With r²SCAN molecular dynamics, we obtain for the recoil ejection of MoF from the surface of initially bare Mo(100), then modified (added F: 5.1 per nm²) (kick along the outward normal to the group MoF as a whole with ligands that it shared with its neighbours, which has 9 Mo-Mo and 1 F-Mo bonds to the surface and whose Mo lies 1.48 Å below the highest atom, 0.79 nm² cell at 0 K) (remark: not checked against measurements; r2SCAN probably overstates the slab's magnetism) an estimated residual outward kinetic energy of MoF after escape, for a recoil energy of 7.331 eV of 0.11 eV and an estimated residual outward kinetic energy of MoF after escape, for a recoil energy of 10.23 eV of 3.10 eV. Calculations on a sulfur-for-oxygen substitution in ZrHfO4 [Pc, No. 7] (polar orthorhombic phase, Hf and Zr in alternate (001) planes, charge +1, spin 1/2, on the O site with 2 Hf and 1 Zr at a mean 2.11 Å, about C1 symmetry, nucleus: Zr with 6 O at 2.03 to 2.35 Å and 1 S at 2.50 Å, 2.5 Å from the atom with the most spin) with DD-PBE0 on HSE06 geometries (remark: this charge is never the stable one; the isotropic part lacks core polarization) yield a ⁹¹Zr dipolar hyperfine term T (A∥ = a_iso + 2T) of 0.21 MHz. Calculations on an ordered monolayer of the phosphonic acid C11H23O3P (R-PO(OH)2 → RPO3H* + H*, R = undec-10-enyl, H* on a surface anion) on rutile SnO2, clean (110) surface (areal density 3.11 nm⁻², 2-molecule supercell) with optB88-vdW on rev-vdW-DF2 geometries (remark: not checked against measurements; sensitive to the slab's thickness; a proton has passed between the heads, so the equation gives their average form) yield an average reaction energy per adsorbate (uncoated surface and gas as reference, negative = favourable) of -4.55 eV. Calculations on gaseous SiMe2F (name: fluorodimethylsilicon) with binary-encounter-Bethe (BEB) theory on Hartree-Fock orbitals with an ωB97M-V threshold (remark: this method missed its lab check) yield a peak total electron-impact ionisation cross-section of 9.60 Å². With PBEsol on r²SCAN+rVV10 geometries, we obtain for a shorted capacitor of polar (Pca21) Hf0.5Zr0.5O2 (111) between Ir(111) electrodes (6 cation planes thick, ordered alloy, fcc Ir strained to fit the film, abrupt single-domain model, polarization counted from cubic fluorite, with 1/2 O removed and 1/2 N added for each outermost cation at its top interface, polarized toward the top interface) (remark: not checked against measurements) a top-interface CBO shift from the stoichiometric-interface value of -0.48 eV. Calculations on the reaction Mn* + 2 Cl* + en(g) → Mn vacancy + MnCl2(en)(g) (en = ethylenediamine) at a top Mn atom (originally bonded to 5 Cl) on MnCl2(10-14) (1.58 nm² cell) with ωB97M-V//r²SCAN+rVV10 (remark: not checked against measurements) yield a ΔE_rxn per atom removed (overall reaction) of 1.10 eV. With r²SCAN on HSE06 geometries, we obtain for a vanadium-for-germanium substitution in argutite (GeO2) (charge 0, spin 1/2, about D2h symmetry, nucleus: Ge with 6 O at 1.87 to 1.92 Å, 2.89 Å from the atom with the most spin, mean of 2 alike) (remark: the isotropic part lacks core polarization) a ⁷³Ge Fermi contact hyperfine interaction of -36.2 MHz and a ⁷³Ge axial hyperfine parameter b (defined by A∥ = a + 2b) of -0.48 MHz. With PBEsol on HSE06 geometries, we obtain for Au on Si's site in 3C-SiC [F-43m] (3C polytype, charge -1, spin 1, about C3v symmetry) (remark: the ground state is unsure) a net spin magnetization summed over all Au sites of 0.37 electrons, a net spin magnetization summed over all C sites of 1.34 electrons and a net spin magnetization summed over all Si sites of 0.29 electrons. With r²SCAN, we obtain for an O vacancy with 2 La in place of Hf and Zr beside it near the interface of orthorhombic Hf0.5Zr0.5O2(100) on amorphous Al2O3 (0.0 Å into the amorphous Al2O3 from interface 1) (remark: one site in one model; a lower structure may be missing; not checked against measurements) a passivation reaction energy (negative if exothermic) exchanging atoms with double hcp La, hcp Hf and hcp Zr (Fermi level at mid-gap of orthorhombic Hf0.5Zr0.5O2) of 2.11 eV. Calculations on a surface Cu atom (bonded to 9 Cu, and to Al of the adsorbate; level with the adsorbate-free surface's top heavy atom; Cu-Cu 2.48 to 2.53 Å, Cu-adsorbate Al 2.52 Å; one of 2 alike) beside the adsorbed product of the step AlMe3 → AlMe2* + Me* on clean Cu(111) (at a coverage of 1.14/nm²) with PBEsol ΔSCF on r²SCAN+rVV10 geometries (remark: its lab check passed, but had no case like this; the product may have lower forms) yield a Cu 2p3/2 core-level binding energy relative to EF (calibrated against one experimental peak) of 932.88 eV and a Cu 2p3/2 binding energy shift relative to the substrate peak of 0.06 eV. With LDA on r²SCAN+rVV10 geometries, we obtain for a wurtzite AlN(0001) capacitor with Ru(0001) electrodes under short-circuit boundary conditions (8 cation planes thick, hcp Ru strained to fit the film, abrupt single-domain model, with 1 N added for each outermost cation at its top interface) (remark: not checked against measurements; such voltages were far off in lab checks, mostly with the wrong sign) a V_built-in (top-electrode minus bottom-electrode electron barrier, zero electric displacement) of 0.09 V. Calculations on MoF5* → MoF4* + F* on Si-terminated tetragonal MoSi2(112) with 14.5 F/nm² preadsorbed (cell cross-section 1.24 nm^2) with harmonic transition-state theory on rev-vdW-DF2 (remark: this method missed its lab check on clean surfaces' barriers; the layer has a lower arrangement that the search missed; the surface itself rearranges; counts from the reactant's rearranged layer; the top may be too high, as its layer is in a higher form than the reactant's; may include a further rebuilding of the surface; may be too fast, as any rise to the separated fragments isn't counted) yield a log10 of the unblocked reaction probability per gas-surface encounter at 300 °C (no blocking by the layer) of -15.2. Calculations on Fe on Ga's site next to Ge on Ga's site in wurtzite GaN [P63mc] (charge +1, spin 5/2, about Cs symmetry, nucleus: Ga with 4 N at 1.94 to 1.95 Å, 3.19 Å from the atom with the most spin, mean of 2 alike) with HSE06 (remark: the isotropic part lacks core polarization) yield an A_iso(⁶⁹Ga) of 6.30 MHz and an axial hyperfine coupling constant b of ⁶⁹Ga (with A∥ = a + 2b) of 1.01 MHz. With r²SCAN + harmonic transition-state theory, we obtain for O migration by the interstitial mechanism in Nb2N [P-31m] (in the fastest direction, within the (001) plane, under 1 bar of O2, as if the solution stayed dilute and no compound formed) (remark: not checked against measurements; beyond the dilute limit, so only a formal value) a common logarithm of the permeability coefficient in atoms per metre per second at 100 °C of 30.3, a common logarithm of the permeability coefficient in atoms per metre per second at 400 °C of 24.6 and a common logarithm of the permeability coefficient in atoms per metre per second at 800 °C of 22.0. With transition-state theory on rev-vdW-DF2//r²SCAN+rVV10, we obtain for the etch step (*N)3Si(NH2) + HF(g) + NH3(g) → (*N)3SiF + NH3(g) + NH3(g) (HF replacing NH2, with NH3 as the proton's relay) on amorphous Si3N4 surface terminated with 4.3 NH2 and 4.3 NH per nm² (Si center with Si-N distances of 1.73, 1.73, 1.79 and 1.79 Å before reaction, 1.73 Å bond cleaved, 1.16 nm² simulation cell) (remark: r2SCAN+rVV10 missed its lab check on barriers; a proton is already shared or passed in the adsorbed state; its edge-sharing tetrahedra may be unusually reactive; one patch of a glass that a learned potential made; one site of one small amorphous model; the surface is metastable, as it has a lower form) a log10(k/s⁻¹) for barrier crossing from the adsorbed state at 25 °C of -5.7, a log10(k/s⁻¹) for barrier crossing from the adsorbed state at 250 °C of 2.3 and a log10(k/s⁻¹) for barrier crossing from the adsorbed state at 600 °C of 6.6. With HSE06, we obtain for a cobalt-for-titanium substitution in rutile TiO2 [P42/mnm, No. 136] (charge +2, spin 3/2, about Cs symmetry, nucleus: O with 3 Ti at 1.87 to 2.14 Å, 2.72 Å from the atom with the most spin) (remark: a lower, rearranged state exists) a ¹⁷O isotropic hyperfine coupling constant of -3.64 MHz, a ¹⁷O dipolar hyperfine coupling T (A∥ = a_iso + 2T) of 1.62 MHz, a ¹⁷O quadrupole coupling constant of -1.96 MHz, a η of 0.67, a spin-up minus spin-down electron count in the atom's Voronoi cell of 0.051 electrons and a s-orbital spin population in the atom's PAW sphere of 0.002 electrons. Calculations on the post-reactive complex in the gas-phase reaction of Pt(NH2)F5 with NH3 to give Pt(NH2)2F4 and HF (triplet multiplicity) with ωB97X-D3(BJ) yield a S − S(separated reactants) at 298 K and 1 bar of -133.8 J/(mol K), a fluorine–hydrogen interatomic distance for the additional bond joining the reactants of 1.46 Å, a Mayer bond order of the additional F–H bond between the two reactants of 0.18, a total Hirshfeld charge of the reactant 1 fragment of -0.39 e and a sum of atomic spin populations over the first reactant of 1.17. Calculations on the band of the twist of NH2 bonded to N and Rh (mixed with the rock of NH2 bonded to N and Rh; one mode per cell) at the reacting site after the step N2H4 → NHNH2* + H* (N2H4 dissociates at a bond to H) on clean Rh(111) (supercell cross-section 1.0 nm²) with r²SCAN+rVV10 (remark: not checked against measurements; the product may have lower forms) yield an IR intensity per cell with the field normal to the surface of 0.0 km/mol. Calculations on a Zn atom (bonded to 4 O; 3.43 Å from the defect) at an O vacancy holding one H (charge -1; as H on metal; the missing O was bonded to 1 Ga and 3 Zn; nearest metals Zn at 1.6 Å, Zn at 2.2 Å, Zn at 2.2 Å, Ga at 2.3 Å and Zn at 3.3 Å) in amorphous oxide of Ga and Zn in the atomic ratio 1:5 with LAK on r²SCAN geometries (remark: such values missed their lab check; a learned potential made the glass; it may ionize in a larger cell; metals trap two of the electrons, and in HSE06 such forms are almost never as stable as charge +1) yield an electric quadrupole interaction constant C_Q(⁶⁷Zn) of 9.7 MHz. With optB88-vdW on rev-vdW-DF2 geometries, we obtain for an ordered monolayer of the sulfonic acid C8H18O3S (R-SO3H → RSO3* + H*, R = octyl, H* on a surface anion) on adsorbate-free α-Al2O3(1-102) (areal density 4.11 nm⁻², 1-molecule supercell) (remark: not checked against measurements) an average reaction energy per adsorbate (uncoated surface and gas as reference, negative = favourable) of -4.43 eV. With binary-encounter-Bethe (BEB) theory on Hartree-Fock orbitals with an ωB97M-V threshold, we obtain for gaseous HfI (name: hafnium monoiodide) (remark: not checked against measurements; its ionization threshold is unsure) an electron-impact ionization rate constant (Maxwellian EEDF, Te = 2 eV) of 1.9e-15 m³/s and an electron-impact ionization rate constant (Maxwellian EEDF, Te = 3 eV) of 9.3e-15 m³/s. With DD-r²SCAN, we obtain for a cadmium-for-zirconium substitution in monoclinic ZrO2 (net magnetization 1 μB (q = -1), 0 μB (q = -2)) (remark: one charge is never the lowest (negative U); the carrier changes its orbital on the way; the host also self-traps holes; such barriers missed their lab check, and real ones can be far lower) a Marcus barrier for hole capture in charge state -2 of 0.01 eV. Calculations on In in place of one Ta atom 3.3 Å below the N-terminated ε-TaN(10-11) surface with r²SCAN+rVV10 on rescaled rev-vdW-DF2 geometries (remark: the same calculation in rev-vdW-DF2 missed its lab check on pure metals) yield a substitution energy of In for Ta (In referenced to gas-phase InH3 minus 3/2 H2, Ta to solid Ta) of 2.43 eV. Calculations on a sulfur-for-nitrogen substitution complexed with a calcium-for-aluminum substitution in AlN (charge +1, spin 1/2, about Cs symmetry, nucleus: N with 4 Al at 1.86 to 1.91 Å, 2.78 Å from the atom with the most spin, mean of 2 alike) with HSE06 yield a ¹⁴N principal hyperfine coupling constant (smallest in magnitude) of 0.51 MHz, a ¹⁴N principal hyperfine coupling constant (middle by magnitude) of 0.52 MHz, a largest-magnitude principal value of the ¹⁴N hyperfine tensor of 10.8 MHz and a core-polarization correction to the ¹⁴N Fermi-contact hyperfine coupling of -3.28 MHz.